DFT results

C<sub>5</sub>H<sub>8</sub>N<sub>4</sub>OS (space group P2<sub>1</sub>/c)
functional: HSE
calculated energy band gap: 4.5 eV

intermetallic La<sub>4</sub>IrGa<sub>12</sub> (space group Im-3m)
functional: r²SCAN
bare intraband plasma frequency ħω_p: 3.59 eV
ħω of the lowest plasmon: 13.76 eV
negative of the ratio of the real to the imaginary part of the permittivity at 633 nm: 0.17
solar absorptance of an opaque sample: 35 %
T<sub>lum</sub> (film thickness 10 nm): 16 %
average interband ε₂ between 800 and 2500 nm: 48